Simulation summary

Crystal  Symmetry  Method  Hole mass (harmonic mean over directions) [m_e]
Ga2Se3S2  Cm  r2SCAN+D3(BJ)  0.371